Task: estimate the PBEsol+D3(BJ) result for a (110) slab of orthorhombic ZnCdTe₂ (space group Pmc2₁, orthorhombic) (3.8 Å film).
Answer: ionization energy 5.46 eV

Q: What does WC give for a (001)-oriented film of AgBS₂ (about 9 Å thick (on the ordered crystal's own axes), with Te for the outermost S)?
A: The ionization energy is 5.64 eV.

Q: What does HSE06 give for a (010) slab of monoclinic HfTl₂Se₃ (space group P2₁/m, monoclinic) (5.9 Å film)?
A: The ionization energy is 5.67 eV.

Q: What does BEEF-vdW give for an atomically thin sheet of triclinic Bi₃Sb₃S₄Te₅ (space group P1, triclinic) (1 layer) (remark: doubtful)?
A: The ionization energy is 5.42 eV.

Task: estimate the r²SCAN result for a (110) slab of antifluorite magnesium methanide (15.3 Å film).
Answer: ionization energy 4.08 eV

Q: What does r²SCAN give for a (101̄0) slab of rhombohedral LaNaSe₂ (space group R3̄m, rhombohedral) (12.5 Å film)?
A: The ionization energy is 4.85 eV.

Task: estimate the r²SCAN result for a (100) slab of tetragonal InScYN₃ (space group P4/nmm, tetragonal) (6.6 Å film).
Answer: ionization energy 3.89 eV

Task: estimate the rMS-RPBEl result for the (11-20) surface of MgCd2Se2Te (space group P3m1) (4.4 Å film).
Answer: ionization energy 5.76 eV

Task: estimate the HSE06 result for a (010) slab of orthorhombic SnLa₂O₅ (space group Pbam, orthorhombic) (9.7 Å film).
Answer: ionization energy 5.21 eV

Q: What does HSE06 give for the (100) surface of KAg2VO4 (space group I-42m) (11.6 Å film)?
A: The ionization energy is 6.15 eV.

Q: What does r2SCAN+D3(BJ)-ATM give for a (100) slab of orthorhombic Zn₂MgS₂Se (space group Imm2, orthorhombic) (11.7 Å film)?
A: The ionization energy is 6.19 eV.

Task: estimate the r²SCAN result for a (010) slab of monoclinic Ga₂Si₂O₇ (space group P2₁/c, monoclinic) (4.7 Å film).
Answer: ionization energy 7.77 eV

Q: What does PBEsol give for a (101̄0)-oriented film of AgLaCs₂I₆ (about 7 Å thick, with Cl for the outermost I)?
A: The ionization energy is 5.11 eV.

Task: estimate the optB88-vdW result for a (101) slab of tetragonal PbAgSeF (space group P4/nmm, tetragonal) (11.2 Å film).
Answer: ionization energy 5.20 eV

Q: What does sX-LDA give for a (100) slab of tetragonal HgCd₂S₂Te (space group I4̄m2, tetragonal) (10.8 Å film)?
A: The ionization energy is 5.83 eV.

Q: What does r²SCAN give for a (110) slab of monoclinic HfCu₂Se₃ (space group C2/m, monoclinic) (7.5 Å film)?
A: The ionization energy is 5.40 eV.